First-principles data

[r2SCAN] Ag at the (20-21)[1-210] symmetric tilt grain boundary of hcp Ru, substituting for Ru 1.2 Å from the boundary plane, one solute atom per 0.72 nm² (remark: this method missed its lab check): energy of the segregated solute minus that of the solute on a substitutional site in bulk Ru = -0.34 eV
[HSE06] wurtzite gallium nitride, Cd-Fe pair (Cd_Ga–Fe_Ga), charge -1, spin 5/2, about Cs symmetry, nucleus: Ga with 4 N at 1.94 to 1.95 Å, 3.19 Å from the atom with the most spin, mean of 2 alike: C_Q(⁶⁹Ga) = -2.22 MHz, quadrupole asymmetry parameter = 0.64, Voronoi atomic spin population ρ = 0.009 electrons, s-projected spin magnetization within the atom's PAW sphere = 0.002 electrons, p-projected spin magnetization within the atom's PAW sphere = 0.004 electrons, d-orbital spin population in the atom's PAW sphere = 0.004 electrons